formula, symmetry, method, real part of the dielectric function at 633 nm, imaginary part of the dielectric function at 633 nm
monoclinic ZrTaSe4, No. 12, r2SCAN+rVV10, 2.1, 11
orthorhombic Li2PdPb2, No. 70, r2SCAN, -4.8, 8.1
tetragonal ordered SrNi2Sb0.5As1.5, No. 115, r2SCAN, -3.1, 8.7
rhombohedral YNiCu2, No. 160, r2SCAN, -9.0, 18
orthorhombic TiAlSi, No. 63, r2SCAN, 8.3, 21
orthorhombic Y2Zn2Ge3, No. 63, r2SCAN, 4.7, 19
monoclinic Pd8Au2Al, No. 12, r2SCAN, -11, 19
orthorhombic NiPtSi, No. 62, r2SCAN, -8.8, 15
monoclinic Ti4Rh3Pt2, No. 12, r2SCAN, 7.2, 28
trigonal Au3Bi5Sb, No. 157, r2SCAN+rVV10, -27, 23
orthorhombic Y2AgSi3, No. 44, r2SCAN, 1.8, 17
orthorhombic Lu2Au, No. 62, r2SCAN, 0.07, 20
tetragonal Sc4Ru5Sn, No. 123, r2SCAN, 6.3, 9.4
rhombohedral Sc4RhPd2In, No. 166, r2SCAN, -1.8, 9.1
orthorhombic CaNi2In3, No. 63, r2SCAN, -0.31, 17
tetragonal Ti8PdAg3, No. 123, r2SCAN, -1.3, 30